DFT results

Crystal, Space group, Functional, Result, measured
orthorhombic Sr₃CaSe₄, No. 65, r2SCAN+rVV10, elastic modulus c44 24.2 GPa; elastic modulus c55 48.4 GPa; elastic modulus c66 24.3 GPa, -
hexagonal HfTiAs₂, No. 186, r2SCAN meta-GGA, unscreened Drude plasma frequency ħω_p 2.63 eV; unscreened plasma energy (minimum over polarisation directions) 2.01 eV; lowest-energy plasmon 19.32 eV; solar-weighted absorptance of an optically thick sample 47 %; T_vis of a 10 nm film 31 %; hyperbolic bandwidth 0.00 eV, -
Ta5Ga, Cmmm, r2SCAN meta-GGA, Ta–Ta nearest-neighbor distance 2.79 Å; dNN(Ta–Ga) 2.83 Å, -
triclinic NaFeHfS₃, No. 2, HSE06 hybrid DFT, theoretical direct band gap 0.86 eV; theoretical band gap in the presence of spin-orbit coupling 0.83 eV, -
VW3(PO4)6, P1, r2SCAN+U, elastic modulus c45 2.8 GPa; elastic modulus c46 5.1 GPa; elastic modulus c56 9.0 GPa, -
VRh6Ge, P4/mmm, r2SCAN meta-GGA, mean Bader charge on vanadium atoms 1.31 e; mean Bader charge on rhodium atoms -0.30 e; mean Bader charge on germanium atoms 0.47 e, -
La3WO7, P21/m, r2SCAN+U shifted to the HSE06 gap, refractive index at 589 nm nearly normal to the ab plane 2.21; n(589 nm) at 9° from the a axis 2.29; refractive index nb at 589 nm 2.39, -
Co3Sn2, Pnma, r2SCAN meta-GGA, E_f 0.1 eV per atom, "Co3Sn2 (NiAs type, P63/mmc): formation enthalpy = -56.4 kJ/mol (298 K)"
trigonal GaSiS₃, No. 162, r2SCAN+rVV10, sulfur electric field gradient (Vzz) 8.12 ×10²¹ V/m²; electric field gradient asymmetry η at the sulfur nucleus 0.37; magnitude of the S quadrupole coupling constant 13.6 MHz; highest NQR transition frequency for S 6.97 MHz, -
tetragonal BaAuAlSn₂, No. 107, r2SCAN meta-GGA, 400–700 nm absorption cross section per volume of a sphere in water in the small-particle limit 15 μm²/μm³; 700–1350 nm absorption cross section per volume of a sphere in water in the small-particle limit 5.4 μm²/μm³, -
rhombohedral ScGaCr₂O₆, No. 146, r2SCAN+U, me* (DOS) 3.8 m_0; NC (300 K) 1.9e+20 per cm³; energy distance to the next-lowest conduction band with the same spin orientation 0.26 eV; energy separation to the opposite-spin conduction band minimum 0.52 eV; effective mass of a hole (m*h) 4.5 m_0; mdh* 9.7 m_0, -
monoclinic AgMnF₄·4H₂O, No. 11, r2SCAN+U+rVV10, depth of the opposite-spin VBM below the overall VBM 0.01 eV; opposite-spin conduction band edge above the CBM 2.28 eV, -